DFT results

pristine W(110) compared to a-SiO₂ with a surface OH density of 4.1 per nm², initial uptake of dichlorobis(cyclopentadienyl)hafnium after the inhibitor acetylacetone (enol) (100 Pa; a full layer wherever it stays), precursor partial pressure 10 Pa by transition-state theory on optB88-vdW//r2SCAN+rVV10 (no better than guessing on published processes) (remark: r2SCAN+rVV10 missed its lab check on sticking probabilities; first steps on ideal surfaces, not a film's selectivity; one patch of a glass that a learned potential made; the limits are for a further step that takes 1 s or no time; the reference surface relaxed to a lower form; the slab has a lower form; this approach missed its lab check on selectivity; uptake on SiO2 may be too low; uptake on W(110) may be too high) -> lower estimate of log10 of the relative uptake rate, W(110) vs. SiO₂, at T = 150 °C -17.6, lower estimate of log10 of the relative uptake rate, W(110) vs. SiO₂, at T = 250 °C -15.7, lower estimate of log10 of the relative uptake rate, W(110) vs. SiO₂, at T = 350 °C -15.0, upper bound of log_10(r_W(110)/r_SiO₂), r = uptake rate, at 150 °C -3.7, upper bound of log_10(r_W(110)/r_SiO₂), r = uptake rate, at 250 °C -2.8, upper bound of log_10(r_W(110)/r_SiO₂), r = uptake rate, at 350 °C -2.1